{"formula": "hexagonal PdCrP", "sg": "P-62m, No. 189", "case": "(10-10) surface plane, 16.4 Å thick film", "xc": "r²SCAN", "density of states within about 0.2 eV of the Fermi level [states/eV per atom]": 0.346, "spin polarisation near the Fermi level [%]": 21.06, "largest spin moment on one atom [μB]": 3.518}
{"formula": "tetragonal AlAu", "sg": "I4/mcm, No. 140", "case": "(110) surface plane, 12.3 Å thick film", "xc": "HSE03+SOC", "remark": "doubtful", "density of states within about 0.2 eV of the Fermi level [states/eV per atom]": 0.267}
{"formula": "orthorhombic Pd2B", "sg": "Pnnm, No. 58", "xc": "r²SCAN", "density of states within about 0.2 eV of the Fermi level [states/eV per atom]": 0.264}
{"formula": "hexagonal ZnIr3", "sg": "P-6m2, No. 187", "xc": "HSE12s", "density of states within about 0.2 eV of the Fermi level [states/eV per atom]": 0.682, "mean Fermi velocity [10⁵ m/s]": 5.287}